HSE06 on r2SCAN geometries gives an O atom (bonded to 2 Ga and 1 Zn at 1.84 to 1.99 Å) in amorphous In-Ga-Zn oxide (In:Ga:Zn = 1:3:6) (defect-free, quenched sample 8) (remark: such values missed their lab check; a learned potential made the glass) a ¹⁷O C_Q of 5.48 MHz.
rev-vdW-DF2 gives Rh in place of one Si atom 2.5 Å below the Ni/Si-terminated NiSi(111) surface (axes b < a < c) a signed vertical distance of Rh above the clean slab's top atoms of -2.17 Å, an off-site displacement of Rh of 0.33 Å, a nearest-neighbor Rh–Ni distance of 2.53 Å, a nearest-neighbor Rh–Si distance of 2.54 Å, an AIM atomic charge q_Rh of -0.48 e and a largest shift in a host atom's position of 0.82 Å.
HSE06 gives H in an interstitial position neighboring substitutional Mg on the B site in c-BN (charge +1, spin 1/2, about Cs symmetry, nucleus: B with 4 N at 1.52 to 1.57 Å, 1.52 Å from the atom with the most spin) (remark: probably depends on the cell's size; in a test radical the isotropic part was over 25% off the all-electron value) a smallest-magnitude principal value of the ¹¹B hyperfine tensor of -13.1 MHz, an intermediate-magnitude principal value of A(¹¹B) of -15.1 MHz, a ¹¹B hyperfine tensor eigenvalue of largest magnitude of -17.5 MHz and a core-polarization contribution to the ¹¹B isotropic hyperfine coupling constant of 0.85 MHz.
r2SCAN+rVV10 predicts that HfCp(NMe2)3 on the bare (110) face of Mo (molecular adsorption, coverage 0.89 nm⁻²) (remark: partly dissociated, with a bond stretched by over 18%) has a total Bader charge summed over the adsorbate atoms, net of nuclear charge of -1.13 e and a ΔΦ of -1.39 eV.
r2SCAN+rVV10 predicts that the etch step HCl(g) → Cl (on 1 Zr) + H (on 1 O), with the surface's Zr-F, Zr-F and Zr-F formed, and F-Zr, Zr-F and Zr-F parted (HCl splitting its H-Cl bond, starting over Zr and O) on fluorinated m-ZrO2(-111) with F density 18.0 nm⁻² (simulation cell of 1.33 nm²) (remark: the saddle covers only a later part of the step; the surface is metastable, as it has a lower form) has a μ⊥(TS) − μ⊥(initial surface) per cell, positive toward the vacuum of -0.18 e Å.
HISS gives a missing O atom neighboring substitutional Ti on the Hf site in monoclinic HfO2 (space group P21/c) (O site with Hf coordination number 3 and average bond distance 2.08 Å, supercell moment 2 μB for charge 0, 1 μB for charge -1, metastable atomic arrangement for charge -1) (remark: the host also self-traps holes; such values missed their lab check) a 0 K emission peak width (FWHM) for capture of a VBM hole by the -1 charge state of 0.50 eV.
PBEsol gives the band of the O-H stretch of OH bonded to Zr (the highest in wavenumber of 3 such; one mode per cell) at the reacting site before the step Zr-O-H* + HfCl4 → Zr-O-HfCl3* + HCl (earlier: ZrCl4 binds at O-H and loses Cl as HCl, then H2O replaces the grafted group's Cl with OH, releasing HCl (three times)) on α-cristobalite SiO2(101) with 4.9 single silanols per nm² (1.6 nm² cell) (remark: such values missed their lab check in r2SCAN+rVV10) a harmonic frequency ω of 3819 1/cm.
B3LYP-D4/C-PCM gives hydrolysis by water of the Si-Si bond of SiH3-SiH3 in aqueous solution (cluster model of silicon) (no extra explicit waters, [etchant] = 1 mol/L, direct path with no adduct formed) (remark: this method missed its lab check) a free energy rise between the two structures that determine the ωB97M-V barrier (25 °C) of 189.7 kJ mol⁻¹.
HSE06 on r2SCAN geometries gives an O atom (bonded to 2 In and 1 Ga at 1.83 to 2.14 Å) in amorphous phase of In-Ga-Zn-O with 1:4:1 cation stoichiometry (quenched structure 7, no defects) (remark: such values missed their lab check; a learned potential made the glass) a ¹⁷O C_Q of 5.79 MHz.
optB88-vdW//rev-vdW-DF2 predicts that the reaction CH3NC* → CH3N* + C* on Sc/Si-terminated ScSi(010) (axes c < a < b) (remark: the same calculation in rev-vdW-DF2 missed its lab check) has an ETS − EIS, with the adsorbed reactant as initial state of 1.15 eV.
r2SCAN ΔSCF on HSE06 geometries predicts that an O atom (bonded to 1 Si at 1.63 Å and 2 In at 2.10 to 2.47 Å; 2.9 Å from the defect's centre; 1.5 Å into the amorphous InGaZnO4 from the interface) at an O vacancy with added N (charge 0; spin moment 1 μB; 1.3 Å into the amorphous InGaZnO4 from the interface) in a stack of bilayer of a-SiO2 on top of a-InGaZnO4 (remark: atoms' shifts narrowly missed their lab check; one small model of the interface; the mean of any spin-split line) has a ΔEB(O 1s) relative to the same atom in the defect-free system of -0.25 eV.
RPBE//rev-vdW-DF2 predicts that AlH(CH3) adsorbed on Al-terminated RuAl(100) precovered with 2.5 (EtCp) per nm² (in-plane cell area 1.61 nm²) (remark: the same calculation in rev-vdW-DF2 missed its lab check on clean surfaces; the layer rearranges into a higher form than its reference, and a lower one may exist; the search may have missed a lower arrangement of the layer; the clean surface's cell may differ in width) has a weakening of adsorption relative to the clean surface (positive if weaker) of 0.73 eV.
LDA gives polar orthorhombic (Pca21) ZrO2 with Ga on 12.5% of the cation sites and compensating vacancies on 3.12% of the O sites (clamped to the polar phase's (001) plane at +2% biaxial strain, in its own lowest orientation, one quasi-random Zr28Ga4O62 cell) (remark: not checked against measurements; the best-oriented polar phase is strongly distorted) a pseudocubic lattice parameter, shortest axis of 4.939 Å, a pseudocubic lattice parameter bpc, with apc ≤ bpc ≤ cpc of 5.103 Å and a longest pseudocubic lattice parameter of 5.295 Å.
r2SCAN+rVV10 gives the reaction SiH2(NHtBu)2 → SiH2(NHtBu)* + NHtBu* (dissociative adsorption) on bare TiN(100) (1.16 nm² cell) (remark: its electronic state is in doubt; the saddle may be that of another motion) a transition-state Bader charge of the reacting Ti atom of 1.91 e, a transition-state Bader charge of the reacting Si atom of 2.97 e and a transition-state Bader charge of the reacting N atom of -1.22 e.
ωB97X-D3(BJ) predicts that the transition state of the gas-phase ligand exchange Hf(N(CH3)2)4 + BCl3 → Hf(N(CH3)2)3Cl + BCl2N(CH3)2 (singlet pathway, elementary step 2 of 2) has a modulus of the imaginary frequency ω‡ of 82 1/cm and a sum of Hirshfeld charges on the atoms of the first reactant of 0.17 e.
HSE06 gives Ba/Mo co-substituted Pca2₁ HfO2 (Ba on 3.12% of cation sites, Mo on 3.12% of cation sites) (stress-free, Hf30BaMoO64 SQS supercell, one configuration) (remark: not checked against measurements) a mean optical dielectric constant of 4.48.